crystal, system, theory, remark, result
Hf(OEt)4 adsorbed on bare W(110), "coverage 0.67 per nm², intact", r2SCAN+rVV10, "this method missed its lab check; counts from the monomer, though the vapour can be largely dimers", "adsorption energy, defined as E(adsorbate/surface) − E(surface) − E(free adsorbate) -4.02 eV"
NH3 on pristine cubic (bixbyite) In2O3(111), "coverage 0.56 per nm², intact", RPA+rSE@PBEsol//r2SCAN+rVV10, -, "adsorption energy, defined as E(adsorbate/surface) − E(surface) − E(free adsorbate) -1.01 eV"
RuCp2/Mo(110) (clean surface), "coverage 0.89 per nm², intact", vdW-DF2, "the same calculation in r2SCAN+rVV10 missed its lab check; partly dissociated, with a bond stretched by over 18%", "adsorption energy, defined as E(adsorbate/surface) − E(surface) − E(free adsorbate) -2.16 eV"
OH on fluorinated monoclinic HfO2(-111) with 18.3 F/nm², "coverage 0.76 per nm², intact", r2SCAN+rVV10, "not checked against measurements; the surface is metastable, as it has a lower form; a bond of the surface opens", "adsorption energy, defined as E(adsorbate/surface) − E(surface) − E(free adsorbate) -0.90 eV"
α-cristobalite SiO2(101) with 4.9 Si-H per nm² and adsorbed HfCl4, "coverage 0.61 per nm², intact", RPBE-D3//r2SCAN+rVV10, not checked against measurements, "adsorption energy, defined as E(adsorbate/surface) − E(surface) − E(free adsorbate) -0.42 eV"
NH3 on the (0001) surface of ruthenium precovered with 5.9 NH species per nm², 1.02 nm² cell, rev-vdW-DF2, this method missed its lab check on clean surfaces, energy of adsorption (negative = exothermic) -0.93 eV; adsorption energy difference from the bare surface (positive if weaker) 0.26 eV
"Br2 on OH/H-terminated Si(100)-(2×1), one of each per dimer, with the OH groups all on one side of the dimer row", "coverage 0.85 per nm², intact", ωB97M-V//r2SCAN+rVV10, "not checked against measurements; at best metastable, as a reacted form is lower in r2SCAN+rVV10", "adsorption energy, defined as E(adsorbate/surface) − E(surface) − E(free adsorbate) -0.39 eV"
"MeOH adsorbed on chlorinated rutile TiO2(110), with 2.6 terminal Cl and 2.6 bridging Cl per nm²", "coverage 0.87 per nm², intact", ωB97M-V//r2SCAN+rVV10, not checked against measurements; depends on the slab's thickness, "adsorption energy, defined as E(adsorbate/surface) − E(surface) − E(free adsorbate) -1.53 eV"
Rh(111) with adsorbed CH3CH(CH3)NH2, -, r2SCAN+rVV10//rev-vdW-DF2, the same calculation in rev-vdW-DF2 missed its lab check; the slab's lower magnetic state isn't used, energy of adsorption (negative = exothermic) -1.63 eV; formation energy w.r.t. CH4(g) + NH3(g) + H2(g) 0.71 eV
"SiCl4 adsorbed on Si0.5Ge0.5(100), with OH on each dimer's Si and H on its Ge, on alternate sides of the row", "coverage 0.82 per nm², intact", HSE06-D3//r2SCAN+rVV10, not checked against measurements; one random arrangement of the alloy, "adsorption energy, defined as E(adsorbate/surface) − E(surface) − E(free adsorbate) -0.46 eV"
"ZrCp2Cl2 adsorbed on hydroxylated α-Al2O3(0001), with 15.3 bridging OH per nm²", "coverage 0.73 per nm², intact", ωB97M-V//r2SCAN+rVV10, not checked against measurements, "adsorption energy, defined as E(adsorbate/surface) − E(surface) − E(free adsorbate) -1.10 eV"
"F/Ge(100)-(2×1) (atomic adsorption, each dimer precovered with one SH and one H, all SH on one side of the row)", coverage 0.78 per nm², rev-vdW-DF2//r2SCAN+rVV10, not checked against measurements; a bond of the surface opens, "adsorption energy, defined as E(adsorbate/surface) − E(surface) − E(free adsorbate) -3.61 eV; adsorption energy per half F2 molecule consumed, free F2 as reference -2.43 eV"